Formula	Space group	Functional	Valley splitting of the valence edge in r2SCAN [meV]
LiSrAs	Pnma	r2SCAN with spin-orbit coupling	0.000
InTlK2Te4	I-42m, No. 121	r2SCAN with spin-orbit coupling	0.000
Tl2PtI6	Fm-3m	r2SCAN with spin-orbit coupling	0.000
MgCa2Te2I2	R-3m, No. 166	r2SCAN with spin-orbit coupling	0.000
HfS2 (hafnium disulphide)	Fd-3m, No. 227	r2SCAN with spin-orbit coupling	0.000
GaRu3SiP	P212121, No. 19	r2SCAN with spin-orbit coupling	0.000
LiGe2As3	Cc, No. 9	r2SCAN with spin-orbit coupling	0.000
K2PbSnO3	R3m	r2SCAN with spin-orbit coupling	0.000